First-principles data

DD-PBE0 on HSE06 geometries predicts that the complex formed by a substitutional iron impurity at the gallium site and a beryllium interstitial defect in hexagonal gallium mononitride (charge +2, spin 5/2, about Cs symmetry, nucleus: Ga with 4 N at 1.93 to 1.95 Å, 3.21 Å from the atom with the most spin, mean of 2 alike) has a ⁶⁹Ga quadrupole coupling constant of -6.70 MHz and a spin density integrated over the atom's Voronoi cell of 0.011 electrons. r2SCAN on HSE06 geometries predicts that the complex formed by a substitutional indium impurity at the gallium site and a substitutional sulfur impurity at the oxygen site in beta-gallium sesquioxide (charge +1, spin 1/2, on the O site with 3 Ga at a mean 1.91 Å and the Ga site with 6 O at a mean 2.00 Å, about C1 symmetry, nucleus: Ga with 6 O at 1.92 to 2.06 Å, 3.17 Å from the atom with the most spin) (remark: this charge is never the stable one) has a ⁶⁹Ga quadrupole coupling constant of 9.76 MHz and a spin density integrated over the atom's Voronoi cell of -0.004 electrons.